Simulation summary

Crystal & Case & Functional & Remark & Work function of the surface without the monolayer [eV] \\
\hline
adsorbate-free Al(111) surface & ordered monolayer of the carboxylic acid C12H24O3 (R-COOH → RCOO* + ½ H2, R = 11-hydroxyundecyl), 4.84 molecules per nm², 1 per cell & r2SCAN+rVV10 on rev-vdW-DF2 geometries & not checked against measurements & 4.21 \\
pristine RuO$_{2}$(110) & ordered monolayer of the alcohol C12H26O (R-OH → RO* + H*, R = dodecyl, H* on a surface anion), 3.4 molecules per nm², 2 per cell & rev-vdW-DF2 & not checked against measurements; r2SCAN+rVV10's magnetism here may be an artefact & 5.67 \\